First-principles data

At the harmonic transition-state theory on RPBE//rev-vdW-DF2 level, the reaction HfCpCl* → HfCl* + (Cp)* on Si-terminated HfSi(210) (axes b < c < a) (remark: a much lower path may exist) shows a lg(k_fwd/s⁻¹) at 200 °C of -6.3, a lg(k_fwd/s⁻¹) at 300 °C of -2.8, a lg(k_fwd/s⁻¹) at 400 °C of -0.3 and a lg(k_rev/s⁻¹) at 300 °C, site-normalised, unit coverages of 10.7.